DFT results

## low-density amorphous InGaZnO4 (5.24 g/cm³), O atom (bonded to 1 In and 3 Zn; 3.60 Å from the defect) at an O vacancy (charge +2; the missing O was bonded to 2 In and 2 Zn; nearest metals Zn at 2.3 Å, Zn at 3.1 Å, In at 3.1 Å and In at 3.2 Å)
r²SCAN results
remark: not checked against measurements; a learned potential made the glass; without the cell's charged background, about 0.2 eV higher per unit of positive charge; with the core hole its sign may differ
ΔEB(O 1s, initial state) with respect to the pristine-film O average: 0.24 eV
initial-state chemical shift of the O 1s XPS binding energy from the same atom's defect-free value: -0.56 eV